Computed values

[DFT-PBEsol] lithium magnesium nitride (LiMgN) [P42/mmc]: static dielectric constant ε0 = 10.9